Computed values

r2SCAN predicts that Ho₃LaS₆ [P2₁/m, #11] (remark: without LO-TO splitting) has an ω_max(Γ) of 342 cm^-1. r²SCAN+U+rVV10 gives FeCs₃Br₅ [I4/mcm, #140] (remark: without LO-TO splitting) an ω_max(Γ) of 248 cm^-1. r2SCAN gives GePN3 [P21] (remark: without LO-TO splitting) an ω_max(Γ) of 1233 cm^-1. r2SCAN predicts that Ca3MoO6 [C2/m] (remark: has imaginary modes; without LO-TO splitting) has an ω_max(Γ) of 794 cm^-1.